crystal, system, functional, remark, result
amorphous SiO2 with 4.1 OH per nm², "HfCl4 adsorbed on a full inhibitor layer of benzoic acid (bound by PhCOOH + OH* → C7H5O2* + H2O; 3.4 per nm²), 1.45 nm² cell", transition-state theory on rev-vdW-DF2//r2SCAN+rVV10, not checked against measurements; one patch of a glass that a learned potential made; the slab has a lower form; with estimated vibrations, Arrhenius activation energy of molecular desorption at 250 °C 0.78 eV; decadic logarithm of the molecular desorption rate constant in s⁻¹ at 150 °C 8.7; decadic logarithm of the molecular desorption rate constant in s⁻¹ at 250 °C 10.5; decadic logarithm of the molecular desorption rate constant in s⁻¹ at 350 °C 11.7
pristine W(110), "reaction [C6H13S]* + HfCp(NMe2)3 → NMe2* + [C6H13S]Hf(C5H5)(NMe2)2 (HfCp(NMe2)3 = (cyclopentadienyl)tris(dimethylamido)hafnium) at a full inhibitor layer of hexanethiol (bound by HexSH → C6H13S* + ½ H2; 6.1 per nm²), A = 1.48 nm², P = 10 Pa", transition-state theory on optB88-vdW//r2SCAN+rVV10, "not checked against measurements; from a constrained structure, not a true saddle; with estimated vibrations", base-10 logarithm of the unimolecular rate constant from the adsorbed state in s⁻¹ at 250 °C -133.6
pristine (100) surface of TiN, "tricarbonyl(cycloheptatriene)molybdenum adsorbed on a full inhibitor layer of bis(dimethylamino)dimethylsilane (bound by SiMe2(NMe2)2 → SiC4H12N* + C2H6N*; 1.1 per nm²), less one molecule per cell,, simulation cell cross-section 1.78 nm²", r2SCAN+rVV10, not checked against measurements, "energy of molecular adsorption, with negative values meaning bound -2.17 eV"
pristine Ru(0001), "tricarbonyl(trimethylenemethane)ruthenium adsorbed on a full inhibitor layer of butylsilane (bound by SiH3(nBu) → SiC4H10* + H2; 6.3 per nm²), less one molecule per cell,, A = 1.57 nm², P = 10 Pa", transition-state theory on optB88-vdW//r2SCAN+rVV10, not checked against measurements; the reference layer relaxed to a lower form; with estimated vibrations, "log10 of the equilibrium fractional coverage by the intact molecule at 250 °C, ignoring reactions -8.9"